DFT results

When In6N5As (P31m) is calculated with PBEsol, the GH is 45.18 GPa, the VRH Young's modulus is 119.8 GPa, the elastic stiffness c11 is 178.5 GPa, the elastic stiffness c12 is 88.07 GPa, the elastic stiffness c13 is 75.18 GPa and the elastic stiffness c33 is 199.6 GPa.

We ran EAM (force field) on Pt3Pd7 (Amm2) and found that its GH is 60.17 GPa, its VRH Young's modulus is 165.6 GPa, its Hill-averaged Poisson ratio is 0.376, its polycrystalline P-wave velocity is 4.487 km s⁻¹, its shear sound speed (polycrystalline) is 2.000 km s⁻¹ and its ΘD (elastic) is 274.4 K.